Computed values

Task: estimate the HSE06 hybrid DFT result for rhombohedral InTlF6 (#148) (using the InRhF6 cell parameters).
Answer: mean distance to the nearest neighbour 2.073 Å and mean distance from the Tl site to its 6 nearest neighbours 2.143 Å